First-principles data

| formula | symmetry | functional | average volume per atom [Å³/atom] |
|---|---|---|---|
| Ba6Sc3AlO12 | Amm2 | PBEsol | 16.0 |
| WCu6Ni | P4/mmm, no. 123 | MACE-MPA-0 (machine-learned potential) | 12.3 |